Simulation summary

hybrid DFT (HSE06) run on CsNa2BSe3 in Pmmn finished: computed direct band gap = 2.95 eV, computed E_g (with SOC) = 2.86 eV
hybrid DFT (HSE06) run on MgH₂P₂O₆·4H₂O in P1̄ finished: computed direct band gap = 7.53 eV, computed E_g (with SOC) = 7.13 eV
hybrid DFT (HSE06) run on CuScTiS4 in Imma finished: computed direct band gap = 0.33 eV, computed E_g (with SOC) = 0.32 eV, computed minimum direct band gap with spin-orbit coupling = 0.32 eV
r2SCAN+rVV10 run on C16H16S8 in P21/c finished: computed direct band gap = 3.61 eV
DFT (r2SCAN) run on MgZn₂IrO₆ in R3 finished: computed direct band gap = 0.55 eV, computed E_g (with SOC) = 0.31 eV
hybrid DFT (HSE06) run on Ba₈As₅Br in I4̄ finished: computed direct band gap = 1.66 eV, computed E_g (with SOC) = 1.59 eV
hybrid DFT (HSE06) run on GdInI in P3̄m1 finished: computed direct band gap = 0.46 eV, computed E_g (with SOC) = 0.16 eV
hybrid DFT (HSE06) run on Rh2MoO6 in P-31m finished: computed direct band gap = 0.89 eV, computed E_g (with SOC) = 0.73 eV, computed minimum direct band gap with spin-orbit coupling = 0.76 eV